(02-21) lead metaniobate surface (space group R3m) / DFT (PBEsol) (remark: perhaps lowered by a distortion) / surface energy σ: 0.7 J/m2
(11-22) CeB2 surface (space group P6/mmm) / DFT (r2SCAN) / surface energy σ: 1.9 J/m2
(1 1 0) CO2Te2F12 surface (space group C2/m) / r2SCAN+rVV10 / surface energy σ: 0.1 J/m2
(0001) Ag17Ca2 surface (space group R-3m) / DFT (r2SCAN) / surface energy σ: 0.9 J/m2
Zr2TiSi (space group P42/n), (120) surface / DFT (r2SCAN) / surface energy σ: 1.8 J/m2
(2 1 1) hafnia surface (space group Pbca) / DFT (r2SCAN) / surface energy σ: 1.4 J/m2
(1 0 0) Be10Ge3Te16 surface (space group P-43n) / r2SCAN+rVV10 (remark: may be polar) / surface energy σ: 0.7 J/m2
(1 3 0) LaCa2GeS4Cl3 surface (space group Cmc2_1) / DFT (r2SCAN) / surface energy σ: 0.3 J/m2